Q: What does optB86b-vdW give for a heterostructure of monolayer SnS2 on polar monolayer CuGaP2Se6 (√3×√3/1×1 supercell, twist angle 30°, polar layer strained to match, its polarization pointing away from SnS2, which is on its Cu-free side) (remark: not checked against measurements)?
A: The electrostatic potential step (vacuum above minus below) is -0.493 V.